{"formula": "entrance-channel complex of the gas-phase RhCl(CO)2 + SiHCl3 → RhH(SiCl3)Cl(CO)2 oxidative addition", "case": "singlet", "xc": "ωB97X-D3(BJ)", "entropy at 298 K and 1 bar relative to the separated reactants [J/(mol K)]": -165.4, "Rh-Cl distance (additional bond between the two reactants) [Å]": 2.46, "Rh-Cl Mayer bond order (additional bond between the two reactants)": 0.36, "total Hirshfeld charge on the first reactant's atoms [e]": -0.14}
{"formula": "intermediate complex in the ligand exchange MoH(O)2Cl + AlH3 → MoH2(O)2 + AlH2Cl in the gas phase", "case": "singlet, whose only reacting bonds are the old Mo-Cl and the new Mo-H", "xc": "ωB97X-D3(BJ)", "entropy at 298 K and 1 bar relative to the separated reactants [J/(mol K)]": -130.3, "O-Al distance (additional bond between the two reactants) [Å]": 1.71, "O-Al Mayer bond order (additional bond between the two reactants)": 1.01, "total Hirshfeld charge on the first reactant's atoms [e]": -0.25}
{"formula": "the reactant complex of the gas-phase oxidative addition CoCl2 + H2O → CoH(OH)Cl2", "case": "quartet", "xc": "ωB97X-D3(BJ)", "entropy at 298 K and 1 bar relative to the separated reactants [J/(mol K)]": -107.9, "total Hirshfeld charge on the first reactant's atoms [e]": -0.23, "net spin population on the first reactant's atoms": 2.95}